{"formula": "a-SiCN:H with 21 at.% H (modeled as Si46N32C26H28)", "case": "one NH3 molecule, at one cell's bottleneck, in a ring of 10 Si, 6 C and 4 N atoms, centred 1.79 Å from the nearest atom of the undisturbed glass, closest contact H to N 1.85 Å", "xc": "r2SCAN+rVV10", "remark": "not checked against measurements; the glass is a bond-switching model; for the intact gas, which may also react with the glass", "permeation activation energy EP (maximum along the most favorable pathway through the glass, measured from the free gas) [eV]": 0.40, "ZPE correction to the permeation barrier [eV]": 0.09}
{"formula": "Si", "sg": "Fd-3m, #227", "case": "Si-site Mn at a full 60° dislocation, Burgers vector 1/2⟨110⟩, line along ⟨110⟩, glide plane (111), core structure: glide set, with a 5/7 ring and its core atoms paired along the line, one defect per 15.4 Å of line", "xc": "HSE06 on r2SCAN geometries", "remark": "not checked against measurements", "ground-state charge of the core-segregated defect with EF at the middle of the band gap [e]": 0.00, "ground-state charge of the defect in bulk material away from the dislocation, EF at the middle of the band gap [e]": 0.00, "charge transition level ε(+1/0) at the dislocation core, relative to the bulk VBM [eV]": 0.40, "charge transition level ε(0/-1) at the dislocation core, relative to the bulk VBM [eV]": 0.68, "ε(+1/0) − E_VBM in the bulk [eV]": 0.26, "ε(0/-1) − E_VBM in the bulk [eV]": 0.61}
{"formula": "isolated B adatom on clean, distorted cubic TaN(100)", "xc": "RPBE", "remark": "not checked against measurements; the adatom is metastable, as it's lower once it enters or rearranges the surface; a soft, vacancy-free slab, unlike the real crystal", "E_ads (vs. isolated atom, negative = bound) [eV]": -5.373}
{"formula": "isolated Ni adatom at a close-packed step edge of Ag(100)", "xc": "transition-state theory on PBEsol with r2SCAN+rVV10's prefactor", "remark": "the same calculation in r2SCAN+rVV10 missed its lab check on barriers; the adatom is metastable, as it's lower once it enters or rearranges the surface; functionals disagree on its spin", "terrace diffusion hop rate per path at 25 °C [s⁻¹]": 0.00079, "terrace diffusion hop rate per path at 100 °C [s⁻¹]": 1.1, "terrace diffusion hop rate per path at 250 °C [s⁻¹]": 4500, "terrace diffusion hop rate per path at 400 °C [s⁻¹]": 450000}